DFT results

We ran r2SCAN+rVV10 on monoclinic Pb2TiO(SeO3)2ClF (P21) and found that its formation energy from the elements is -1.77 eV per atom.

When α-copper metavanadate (P-1) is calculated with r2SCAN+rVV10, the formation energy from the elements is -2.16 eV per atom.

We ran r2SCAN+U on Mn2TiO4 (P4322) and found that its formation energy from the elements is -2.59 eV per atom. Measurements on it find a formation enthalpy of -1750 kJ/mol (tetragonal, 298 K).

When tetragonal Ag2MgSnS4 (P-42m) is calculated with DFT (r2SCAN), the formation energy from the elements is -0.65 eV per atom.

We ran DFT (r2SCAN) on Ba3Ir2O7 (I4/mmm) and found that its formation energy from the elements is -1.97 eV per atom.

When orthorhombic Mg2VO3 (Immm) is calculated with r2SCAN+U+rVV10, the formation energy from the elements is -2.75 eV per atom.

When trigonal Mg2SnF6 (P-31m) is calculated with DFT (r2SCAN), the formation energy from the elements is -3.29 eV per atom.

When trigonal Hf2Zr2O (P-3m1) is calculated with DFT (r2SCAN), the formation energy from the elements is -1.11 eV per atom.

When yavapaiite-type BaHf(PO4)2 is calculated with r2SCAN+rVV10, the formation energy from the elements is -3.14 eV per atom.

When tetragonal Ti2CrRh (P4/mmm) is calculated with DFT (r2SCAN), the formation energy from the elements is -0.47 eV per atom.

We ran r2SCAN+U+rVV10 on monoclinic CaCo4(TeO3)4Cl2 (C2/c) and found that its formation energy from the elements is -1.44 eV per atom.

When Mg2ZnSe2S (Cmc21) is calculated with DFT (r2SCAN), the formation energy from the elements is -1.30 eV per atom.

When Li2Ni3RhO8 (C2/m) is calculated with r2SCAN+U, the formation energy from the elements is -1.26 eV per atom.

When orthorhombic ThMoSi2 (Cmcm) is calculated with DFT (r2SCAN), the formation energy from the elements is -0.53 eV per atom.

We ran r2SCAN+U+rVV10 on trigonal Ti2SnO6 (P-31m) and found that its formation energy from the elements is -2.83 eV per atom.

We ran r2SCAN+rVV10 on tetragonal Li2SrSiSe4 (I-42m) and found that its formation energy from the elements is -1.39 eV per atom.